Calculated properties

With HSE06-D3(BJ)//r2SCAN+rVV10 with a ωB97M-V cluster correction, we obtain for the etch step (*O)3Si(OH) + HCl(g) → (*O)2SiCl(OH) + *OH (HCl breaking the Si-O back bond) on amorphous SiO2 with 1.4 free OH per nm² (at the Si that starts bonded to O at 1.62, O at 1.64, O at 1.64 and O at 1.66 Å, whose 1.66 Å bond breaks, 1.45 nm² cell) (remark: not checked against measurements; one patch of a glass that a learned potential made; one site of one small amorphous model; the surface is metastable, as it has a lower form) a ΔE_ads prior to reaction (< 0 when bound) of -0.42 eV.